formula; case; functional; remark; quadrupole coupling C_Q of ⁷¹Ga [MHz]
low-density a-InGaZnO4 (ρ = 5.24 g/cm³); "Ga atom (bonded to 4 O; 2.70 Å from the defect) at interstitial H (charge +1; as a hydroxyl; nearest metals Ga at 2.4 Å, Zn at 2.5 Å, Ga at 2.7 Å, Ga at 3.4 Å and Zn at 3.5 Å)"; LAK on r2SCAN geometries; "such values missed their lab check; a learned potential made the glass"; -26.7